When NbSeSBr2 (space group P-1) is calculated with PET-OMat-S+D3(BJ) (machine-learned potential), the Hill-averaged shear modulus G$_H$ is 16.32 GPa, the Hill-averaged Young's modulus is 40.87 GPa and the ν$_{VRH}$ is 0.252.
We ran GGA-PBE on Va$_\text{Y}^{0}$ (site 3 of 3) in LuY$_3$O$_6$ (space group R3, No. 146) (calculated in a cell of 30 atoms) and found that its average nearest-neighbor outward relaxation at the defect site is 0.295 Å and its displacement d$_{max}$ of the most displaced host atom is 0.328 Å.
We ran r²SCAN on W$_7$Ti (space group P2/m, No. 10) and found that its average DOS within approximately ±0.4 eV of the Fermi level is 0.467 states/eV per atom.
When the SnNiCuAg(110) surface (space group F$\bar{4}$3m, No. 216) (4.4 Å thick) is calculated with GGA-PBE, the work function φ is 4.20 eV.
When Va$_\text{Cs}^{0}$ (12-fold site) in Tl$_2$Cs$_2$Cl$_3$F$_3$ (space group R3m, No. 160) (calculated in a cell of 30 atoms) is calculated with r²SCAN (remark: doubtful: the moment doesn't fit the electron count, so bands are partly filled on this k-mesh), the net spin magnetization integrated over the cell is 0.778 μ_B and the maximum spin magnetic moment on a single atom is 0.144 μ_B.
We ran DFT-LDA on CrSn2 (space group P6422) and found that its net spin moment is 0.69 μ_B/atom.
When ordered Sn$_{0.75}$Ge$_{0.25}$O$_2$ (space group Immm, No. 71) is calculated with rigid-ion Morse (force field), the volume per atom is 11.3 Å3/atom.
We ran revTPSS on Sb$_\text{Te}^{0}$ in LaSbTe (space group P4/nmm, No. 129) (calculated in a cell of 24 atoms) (remark: doubtful) and found that its average DOS within approximately ±0.4 eV of the Fermi level is 0.291 states/eV per atom.